Computed values

Formula & Space group & Case & Theory & Spread of the adsorption energy of C over BEEF-vdW's ensemble [eV] & Spread of the adsorption energy of CH3 over BEEF-vdW's ensemble [eV] & Spread of the adsorption energy of C less that of CH3 over BEEF-vdW's ensemble [eV] \\
\hline
LiRhGa$_2$ & Fm$\bar{3}$m, cubic & (111)-oriented surface, slab: large & the study of adsorption in BEEF-vdW (on RPBE's structures) & 0.27 & 0.11 & 0.27 \\